Simulation summary

| Compound | Space group | Method | Hole mass (harmonic mean over directions) [m_e] |
|---|---|---|---|
| thortveitite-type In2Ge2O7 | C2/m | r2SCAN | 1.366 |